First-principles data

With PBEsol, we obtain for the point defect $\mathrm{Mg_{Li}}$ in tetragonal LiSr$_2$CuO$_4$ [#123] (1 in 4) (remark: doubtful) a net spin moment of the cell of 0.331 μB and a largest spin moment on one atom of 0.085 μB.

With LDA, we obtain for the point defect $\mathrm{S_{O}}$ in tetragonal Cs$_2$MoOCl$_5$ [#107] (1 in 4) a net spin moment of the cell of 4 μB and a largest spin moment on one atom of 0.860 μB.

With PBEsol, we obtain for B substituting for Si in CaZrSi2O7 [C2] (1 in 6) a net spin moment of the cell of 1 μB and a largest spin moment on one atom of 0.408 μB.

With PBEsol, we obtain for the neutral point defect $\mathrm{Ca_{Co}}$ in monoclinic CaCoAsO$_4$F [#15] (32-atom cell) a net spin moment of the cell of 9 μB and a largest spin moment on one atom of 2.550 μB.

Calculations on the point defect $\mathrm{Y_{Ba}}$ in orthorhombic ordered Ba$_{0.5}$Ca$_{0.5}$O [#62] (1 in 8) with r2SCAN yield a net spin moment of the cell of 1 μB and a largest spin moment on one atom of 0.068 μB.

With HSE06, we obtain for the point defect $\mathrm{Mg_{Al}}$ (site 3 of 3) in monoclinic In$_2$Ga$_2$Al$_3$N$_7$ [#8] (1 in 6) (remark: doubtful) a net spin moment of the cell of 0.500 μB and a largest spin moment on one atom of 0.161 μB.

Calculations on the point defect $\mathrm{Ge_{Ga}}$ in tetragonal KGaPo$_2$ [#140] (1 in 8) with r2SCAN (remark: doubtful) yield a net spin moment of the cell of 0.500 μB and a largest spin moment on one atom of 0.043 μB.

Calculations on the point defect $\mathrm{Cr_{Ag}}$ in delafossite silver aluminum oxide [#166] (25% Cr) with PBEsol+SOC yield a net spin moment of the cell of 4.988 μB, a largest spin moment on one atom of 3.834 μB and a largest orbital moment on one atom, in size of 0.016 μB.

With r2SCAN, we obtain for the point defect $\mathrm{Mn_{Ta}}$ in M'-yttrium tantalate (1 in 4) a net spin moment of the cell of 2 μB and a largest spin moment on one atom of 1.789 μB.

Calculations on the point defect $\mathrm{C_{O}}$ in trigonal SrRu$_2$O$_6$ [#162] (16.7% C) with r²SCAN+rVV10 (remark: doubtful) yield a net spin moment of the cell of 0.211 μB and a largest spin moment on one atom of 0.087 μB.

With PBEsol, we obtain for Lu substituting for Ba in NiAs-type BaO [P63/mmc] (1 in 18) (remark: doubtful) a net spin moment of the cell of 0.207 μB and a largest spin moment on one atom of 0.006 μB.

Calculations on the point defect $\mathrm{Ni_{Co}}$ in a sheet of AuCoF$_6$ (1 in 4) with HSE06 (remark: doubtful: two programs disagree under PBEsol) yield a net spin moment of the cell of 13 μB.

Calculations on the neutral point defect $\mathrm{V_{Y}}$ in monoclinic YScInN$_3$ [#10] (24-atom cell) with r²SCAN+D3(BJ) yield a net spin moment of the cell of 3 μB and a largest spin moment on one atom of 0.522 μB.

With r²SCAN+rVV10, we obtain for the point defect $\mathrm{Cu_{Ge}}$ in tetragonal Zr$_3$GeO$_8$ [#121] (1 in 4) a net spin moment of the cell of 3 μB and a largest spin moment on one atom of 1.087 μB.

Calculations on As substituting for Te in Cu2Al2S3Te [C2] (1 in 4) with r²SCAN+D3(BJ) (remark: doubtful: the moment doesn't fit the electron count, so bands are partly filled on this k-mesh) yield a net spin moment of the cell of 0.894 μB and a largest spin moment on one atom of 0.161 μB.

Calculations on the neutral point defect $\mathrm{V_{Sn}}$ in monoclinic SnSi$_2$N$_4$ [#9] (28-atom cell) with PBEsol yield a net spin moment of the cell of 4.001 μB and a largest spin moment on one atom of 0.547 μB.

Calculations on the point defect $\mathrm{Co_{Zn}}$ in monoclinic Ba$_2$ZnO$_3$ [#15] (1 in 4) with r²SCAN+rVV10 yield a net spin moment of the cell of 3 μB and a largest spin moment on one atom of 2.409 μB.

Calculations on substitutional titanium on the mercury site (Ti_Hg) in stannite Cu2HgSnTe4 (1 in 4) with PBEsol (remark: doubtful) yield a net spin moment of the cell of 0.445 μB and a largest spin moment on one atom of 0.359 μB.

Calculations on the neutral point defect $\mathrm{V_{Al}}$ in rhombohedral BiAlF$_6$ [#148] (32-atom cell) with r²SCAN+D3(BJ)-ATM yield a net spin moment of the cell of 3 μB and a largest spin moment on one atom of 0.294 μB.

With PBEsol, we obtain for the point defect $\mathrm{Mn_{Ge}}$ in chalcopyrite zinc germanium arsenide (1 in 8) a net spin moment of the cell of 3 μB and a largest spin moment on one atom of 3.012 μB.

With r2SCAN, we obtain for a neutral Ga vacancy (site 2 of 4) in Ga4Al2PAs5 [Pm] (24-atom cell) (remark: doubtful) a net spin moment of the cell of 0.185 μB and a largest spin moment on one atom of 0.041 μB.

Calculations on the point defect $\mathrm{Re_{Pd}}$ in L12 Pd$_3$Sn [#221] (1 in 24) with LDA (remark: doubtful: the moment doesn't fit the electron count, so bands are partly filled on this k-mesh) yield a net spin moment of the cell of 1.763 μB and a largest spin moment on one atom of 1.005 μB.

Calculations on the neutral point defect $\mathrm{Cu_{Mn}}$ in cubic MnCu$_3$Te$_4$ [#215] (32-atom cell) with HSE12 (remark: doubtful) yield a net spin moment of the cell of 5.77 μB.

Calculations on the neutral point defect $\mathrm{Bi_{i}}$ in monoclinic FeBi$_2$F$_8$ [#12] (33-atom cell) with r²SCAN+rVV10 yield a net spin moment of the cell of 13 μB and a largest spin moment on one atom of 3.616 μB.